Q: What does PBEsol give for B<sub>5</sub>N<sub>2</sub>Sb<sub>2</sub>As (Cm, monoclinic)?
A: The density of electronic states g(E) within roughly 0.4 eV on either side of the Fermi level is 0.086 states/eV per atom and the highest Gamma-point phonon wavenumber of the calculated cell is 905.1 cm-1.

Task: estimate the HSEsol result for HfZrRu<sub>2</sub>Sb<sub>2</sub> (P-4m2, tetragonal).
Answer: density of electronic states g(E) within roughly 0.4 eV on either side of the Fermi level 0.897 states/eV per atom and highest Gamma-point phonon wavenumber of the calculated cell 212.6 cm-1

Q: What does HSE06 give for CoGe<sub>2</sub> (Fm-3m, cubic)?
A: The density of electronic states g(E) within roughly 0.4 eV on either side of the Fermi level is 0.432 states/eV per atom and the highest Gamma-point phonon wavenumber of the calculated cell is 245.8 cm-1.

Task: estimate the BEEF-vdW result for Al<sub>6</sub>AsP<sub>2</sub>Sb<sub>3</sub> (C2/m, monoclinic).
Answer: density of electronic states g(E) within roughly 0.4 eV on either side of the Fermi level 0.373 states/eV per atom

Q: What does HSE06 give for MgAg<sub>4</sub>P<sub>2</sub> (P4<sub>2</sub>/mnm, tetragonal)?
A: The density of electronic states g(E) within roughly 0.4 eV on either side of the Fermi level is 0.074 states/eV per atom.

Q: What does HSE06 give for Rh<sub>2</sub>PdAuNi<sub>4</sub>Ge<sub>4</sub> (I4mm, tetragonal) (under biaxial strain of -0.8% in the (001) plane)?
A: The density of electronic states g(E) within roughly 0.4 eV on either side of the Fermi level is 0.172 states/eV per atom, the ΔE vs. the undeformed cell is 1.535 meV per atom and the mean in-plane stress σ<sub>∥</sub> (positive = tensile) is -2.328 GPa.

Q: What does TM give for LaLuCo<sub>2</sub>Si<sub>2</sub> (Imma, orthorhombic) (+2.4% uniaxial strain parallel to [100])?
A: The density of electronic states g(E) within roughly 0.4 eV on either side of the Fermi level is 0.637 states/eV per atom.

Task: estimate the MS-B86bl result for TiPd<sub>3</sub>Si<sub>8</sub> (Pm-3m, cubic).
Answer: density of electronic states g(E) within roughly 0.4 eV on either side of the Fermi level 0.361 states/eV per atom

Q: What does r²SCAN+D3(BJ)-ATM give for Zr<sub>3</sub>S<sub>2</sub>Se<sub>2</sub>Te<sub>2</sub> (C2/m, monoclinic)?
A: The density of electronic states g(E) within roughly 0.4 eV on either side of the Fermi level is 0.168 states/eV per atom.

Q: What does PBEsol give for Pd<sub>6</sub>In<sub>3</sub>Mg<sub>2</sub>Ga (Cmmm, orthorhombic)?
A: The density of electronic states g(E) within roughly 0.4 eV on either side of the Fermi level is 0.384 states/eV per atom.

Q: What does r²SCAN-L give for Ta5Mo (P-1)?
A: The density of electronic states g(E) within roughly 0.4 eV on either side of the Fermi level is 1.109 states/eV per atom.

Task: estimate the r²SCAN+D3(BJ)-ATM result for Y3Sc5O4 (C2).
Answer: density of electronic states g(E) within roughly 0.4 eV on either side of the Fermi level 0.619 states/eV per atom